DFT results

Compound; Symmetry; Theory; Result; measured
FeNi₅Al₂; P4/mmm; r2SCAN; "density 7.46 g/cm³; energy above competing phases 35 meV/atom; cohesive energy 4.77 eV/atom; states at Fermi level 0.44 per eV per atom"; -
Ni₄Pt₅; I4/mmm; r2SCAN; "density 16.48 g/cm³; energy above competing phases 52 meV/atom; cohesive energy 5.30 eV/atom; states at Fermi level 0.67 per eV per atom"; -
Zr₅TiN₆; Cmcm; r2SCAN; "density 6.95 g/cm³; energy above competing phases 46 meV/atom; cohesive energy 7.06 eV/atom; states at Fermi level 0.10 per eV per atom"; -
Sr2GaO3Br; P4/nmm; r2SCAN; "density 5.19 g/cm³; energy above competing phases 3 meV/atom; cohesive energy 4.96 eV/atom"; -
TiS₂; R3̄m; rev-vdW-DF2; "density 3.00 g/cm³; energy above competing phases 28 meV/atom; states at Fermi level 0.10 per eV per atom"; TiS2 (P-3m1): density 3.22 g/cm³ (approximate)
Lu₃AlO₆; Cmc2₁; r2SCAN; "density 8.75 g/cm³; energy above competing phases 30 meV/atom; cohesive energy 7.07 eV/atom"; -
Cu₃VO₆; Cmc2₁; r²SCAN+U; "density 4.47 g/cm³; energy above competing phases 87 meV/atom"; -
Zr₄NbC₅; I4/mmm; r2SCAN; "density 6.78 g/cm³; energy above competing phases 17 meV/atom; cohesive energy 7.66 eV/atom; states at Fermi level 0.21 per eV per atom"; -
Bi2SnSe4; R-3m; r²SCAN+rVV10; "density 7.11 g/cm³; energy above competing phases 10 meV/atom; cohesive energy 3.21 eV/atom"; -
Sc₅Sn₃; P6₃/mcm; r²SCAN+rVV10; "density 5.20 g/cm³; cohesive energy 4.72 eV/atom; states at Fermi level 0.617 per eV per atom"; -
ZrAuIn; F-43m; r²SCAN+rVV10; "density 10.01 g/cm³; energy above competing phases -53 meV/atom; cohesive energy 4.75 eV/atom"; -
CrAl₇; Fm3̄m; revTPSS; "density 3.24 g/cm³; states at Fermi level 0.49 per eV per atom"; CrAl7 (orthorhombic): density 3.027 g/cm³ (X-ray)
Sn5Te6; R-3m; r²SCAN+rVV10; "density 6.42 g/cm³; energy above competing phases -4 meV/atom; cohesive energy 3.17 eV/atom; states at Fermi level 0.43 per eV per atom"; -
AgZn₂AlO₄; Pmn2₁; r²SCAN+rVV10; "density 5.67 g/cm³; cohesive energy 4.57 eV/atom"; -
Nb₂PdTe₆; C2/m; vdW-DF-cx; "density 7.50 g/cm³; energy above competing phases 25 meV/atom; states at Fermi level 0.23 per eV per atom"; -
W₁₅Ru₄₈Ir; Fmm2; r2SCAN; "density 14.44 g/cm³; energy above competing phases 3 meV/atom; cohesive energy 6.76 eV/atom; states at Fermi level 0.93 per eV per atom"; -
LaThCo4; F-43m; PBEsol; "density 11.17 g/cm³; energy above competing phases 15 meV/atom; states at Fermi level 1.08 per eV per atom"; -
AgSi₂₃O₄₈; P1; r2SCAN; "density 1.50 g/cm³; energy above competing phases 88 meV/atom; cohesive energy 6.24 eV/atom"; -
Ag2ZnGeS4; I-42m; r2SCAN; "density 4.67 g/cm³; energy above competing phases 30 meV/atom; cohesive energy 3.32 eV/atom"; Ag2ZnGeS4 (tetragonal): density 4.6799 g/cm³ (calculated from X-ray lattice parameters)
Cd₂Sn₂Sb₃N; C2; r²SCAN+rVV10; "density 6.17 g/cm³; energy above competing phases 130 meV/atom; cohesive energy 2.77 eV/atom; states at Fermi level 0.01 per eV per atom"; -
B1 VC; -; r2SCAN; "density 5.87 g/cm³; energy above competing phases 72 meV/atom; cohesive energy 6.68 eV/atom; states at Fermi level 0.54 per eV per atom"; density 5.77 g/cm³ (specific gravity), cohesive energy 6.9 eV per atom (cubic, atomization energy from thermochemical data at 298 K)
InCrO₃; R3̄; r2SCAN; "density 6.38 g/cm³; energy above competing phases 49 meV/atom; cohesive energy 4.98 eV/atom"; -
ordered HgTe₀.₈₇₅Se₀.₁₂₅; F4̄3m; r²SCAN+rVV10; "density 7.86 g/cm³; energy above competing phases 9 meV/atom; cohesive energy 1.80 eV/atom; states at Fermi level 0.01 per eV per atom"; -
NiAuBi2; P-3m1; r2SCAN; "density 12.45 g/cm³; energy above competing phases -1 meV/atom; cohesive energy 3.17 eV/atom; states at Fermi level 0.43 per eV per atom"; -
CsCl-type HfRh; -; PBEsol; "density 13.84 g/cm³; energy above competing phases 47 meV/atom; states at Fermi level 0.91 per eV per atom"; -
SrNiIr; Imma; r²SCAN+rVV10; "density 10.65 g/cm³; energy above competing phases 29 meV/atom; cohesive energy 4.99 eV/atom; states at Fermi level 0.57 per eV per atom"; -
(NO₂)₈Mo(AsF₆)₇F₆; P1̄; r²SCAN+rVV10; "density 3.26 g/cm³; energy above competing phases 10 meV/atom; cohesive energy 3.64 eV/atom"; -
Ra₂HoSbO₆; Fm3̄m; r2SCAN; "density 9.03 g/cm³; energy above competing phases -122 meV/atom"; -
USc₂Ni₉; R3̄m; r2SCAN; "density 8.97 g/cm³; energy above competing phases -17 meV/atom; cohesive energy 4.99 eV/atom; states at Fermi level 0.84 per eV per atom"; -
CaTm₂Te₄; P2/m; r²SCANh; density 6.22 g/cm³; CaTm2Te4 (rhombohedral): density 6.27 g/cm³
Ca₄₈MnGe₇O₆₄; Fm3̄m; r2SCAN; "density 3.51 g/cm³; energy above competing phases 65 meV/atom; cohesive energy 5.56 eV/atom"; -
Ni2CuIn; I4/mmm; r2SCAN; "density 9.51 g/cm³; energy above competing phases 46 meV/atom; cohesive energy 3.97 eV/atom; states at Fermi level 0.33 per eV per atom"; -